First-principles data

Formula & Space group & Case & Method & Remark & Result \\
\hline
OH/H-terminated Si(100)-(2×1) (one of each per dimer, all OH on the same side of the dimer row) & - & band of the bend of OH bonded to Si (the higher in wavenumber of 2 such; one mode per cell) at the reacting site before the step O-H* + O-MoO2Cl* → (O)2MoO2* + HCl (earlier: MoO2Cl2 binds at O-H and loses Cl as HCl), in-plane cell area of 1.2 nm² & r2SCAN+rVV10 & - & harmonic wavenumber 976 cm-1; harmonic wavenumber with D in place of H 710 cm-1 \\
hydroxylated m-HfO$_{2}$($\bar{1}$11) with 2.3 terminal and 2.3 bridging OH groups per nm² & - & band of the skeletal bend at S bonded to C and three O (the lower in wavenumber of 2 such; 2 modes per cell) at the reacting site after the step OH* + MeSO3H → O3SMe* + H2O, in-plane cell area of 1.3 nm² & rev-vdW-DF2 & such values missed their lab check in r2SCAN+rVV10; the product may have lower forms & harmonic wavenumber (intensity-weighted mean) 369 cm-1 \\
β-Si3N4(0001) with 6.0 NH2 and 6.0 NH per nm² & - & band of the N-H stretch of NH bonded to two Si (one mode per cell) at the reacting site after the step N-H* + HfCl4 → N-HfCl3* + HCl, 1.5 nm² cell & rev-vdW-DF2 & such values missed their lab check in r2SCAN+rVV10; the product may have lower forms & harmonic wavenumber 3412 cm-1 \\
α-cristobalite SiO2(101) with 4.9 single silanols per nm² & - & band of the antisymmetric C-H stretch of CH3 bonded to C (2 modes per cell) at the reacting site before the step O-Ru(EtCp)* + N2H4 → O-Ru(NHNH2)* + EtCpH (earlier: Ru(EtCp)(dmpd) binds at O-H and loses dmpd as Hdmpd; dmpd = 2,4-dimethylpentadienyl), 1.6 nm² cell & r2SCAN+rVV10 & such values missed their lab check in r2SCAN+rVV10 & harmonic wavenumber (intensity-weighted mean) 3103 cm-1; anharmonic wavenumber (Morse estimate) 2975 cm-1; harmonic wavenumber with D in place of H 2298 cm-1 \\
bare α-Al2O3(0001) & - & band of the rock of CH3 bonded to Si (mixed with the Si-C stretch of CH3 bonded to Si; antisymmetric Si-C stretch of CH3 bonded to Si; the 4th highest in wavenumber of 4 such; 2 modes per cell) at the reacting site after the step SiMe3Cl → SiMe3* + Cl*, 1.4 nm² cell & PBEsol & such values missed their lab check in r2SCAN+rVV10; other bonds also changed, which the equation doesn't show; the product may have lower forms & harmonic wavenumber (intensity-weighted mean) 651 cm-1 \\
GaN & - & complex of a substitutional P impurity at the N site and a substitutional Mn impurity at the Ga site, charge 0, C3v symmetry, local vibrational mode: the 2nd highest of 2, 2-fold degenerate, in a phonon gap & RPBE at r2SCAN's lattice & its lab check passed, but had no case like this & harmonic wavenumber 435 cm-1 \\
A-La$_{2}$O$_{3}$ & - & complex of H in an interstitial position and a substitutional Zr impurity at the La site, charge 0, C1 but nearly Cs symmetry, local vibrational mode: the 2nd highest of 5 & HSE06 at r2SCAN's lattice & the structure may be metastable in r2SCAN & harmonic wavenumber (70-site cell, one k-point) 946 cm-1 \\
AlN(10$\bar{1}$0) with all Al on-top sites singly occupied by OH and all N on-top sites by H & - & band of the symmetric C-H stretch of CH3 bonded to Si (3 modes per cell) at the reacting site after the step O-H* + SiMe3(NMe2) → O-SiMe3* + HNMe2, in-plane cell area of 0.9 nm² & rev-vdW-DF2 & the product may have lower forms & harmonic wavenumber (intensity-weighted mean) 2925 cm-1 \\
clean Ru(0001) & - & band of the wag of NH2 bonded to two Ru (2 modes per cell) at the reacting site after the step N2H4 → NH2* + NH2* (N2H4 dissociates at its N-N bond), in-plane cell area of 1.0 nm² & r2SCAN+rVV10 & such values missed their lab check in r2SCAN+rVV10; the product may have lower forms & harmonic wavenumber (intensity-weighted mean) 701 cm-1; harmonic wavenumber with D in place of H 540 cm-1 \\
ordered Hf$_{0.5}$Zr$_{0.5}$O$_{2}$ & #7 & complex of a substitutional Si impurity at the Hf site and a substitutional C impurity at the O site, polar orthorhombic phase, Hf and Zr in alternate (001) planes, charge +2, at a 4-fold site of O, C1 symmetry, local vibrational mode: the 2nd highest of 3, mainly a stretch of O-Si & HSE06 at r2SCAN's lattice & its lab check passed, but had no case like this; may lie within the host's longitudinal optical band & harmonic wavenumber 845 cm-1 \\
clean Ir(111) & - & band of the Ta-Cl stretch of Cl bonded to Ta (one mode per cell) at the reacting site after the step TaCl5 → TaCl4* + Cl*, in-plane cell area of 1.0 nm² & rev-vdW-DF2 & such values missed their lab check in r2SCAN+rVV10; the product may have lower forms & harmonic wavenumber 367 cm-1 \\
4H-SiC & #186 & complex of a Si-on-C antisite defect and a substitutional Sc impurity at the Si site, 4H polytype, charge +3, Cs symmetry, local vibrational mode: the highest of 3, mostly of atoms other than the defect's Si, in a phonon gap & HSE06 at r2SCAN's lattice & its lab check passed, but had no case like this & harmonic wavenumber 704 cm-1 \\